DFT results

Calculations on KCa2PdSbO6 [C2/c, monoclinic] with r2SCAN+rVV10 yield a shear modulus of elasticity of 38 GPa and an elastic modulus of 98 GPa.
Calculations on Na6AlB26N26H6(BH4)3 [P3, trigonal] with r2SCAN+rVV10 yield a magnetic moment of 0.0 Bohr magnetons per atom.
With r2SCAN+rVV10, we obtain for CsSrSb [P4/nmm] a shear modulus of elasticity of 7 GPa and an elastic modulus of 19 GPa.
Calculations on silicon(IV) sulfide (SiS2) [Fdd2, orthorhombic] with r2SCAN+rVV10 yield a magnetic moment of 0.0 Bohr magnetons per atom.
With r2SCAN, we obtain for Mg6Hf13N19 [R-3, rhombohedral] a calculated E_gap of 0.0 eV.
Calculations on SrGeTe2 [R-3m, rhombohedral] with HSE06 yield a calculated E_gap of 2.0 eV.
Calculations on the (310) facet of Hf4TaN5 [I4/m, tetragonal] with r2SCAN yield a surface energy per unit area of 1.6 J/m2.
With r2SCAN, we obtain for NaW3CN3 [P-3m1, trigonal] a shear modulus of elasticity of 172 GPa and an elastic modulus of 420 GPa.
Calculations on uranium trialuminide (UAl3) [I4/mmm, tetragonal] with r2SCAN yield a bulk modulus K of 75 GPa.
With r2SCAN+rVV10, we obtain for BiReO5 [P-1, triclinic] an E_form of -1.6 eV atom⁻¹.
Calculations on Mg12Zn7Al2 [P3] with r2SCAN yield a cell volume per atom of 18 Å³ per atom.
With the study of a defect (r2SCAN, against HSE06's band edges, with one trapped carrier's self-interaction removed), we obtain for a strontium-site vacancy in Sr2HfZrO6 [P2_1/c, monoclinic] a ΔH_f of the defect at E_F = E_VBM + E_g/2 in its most favorable growth limit of 0.37 eV.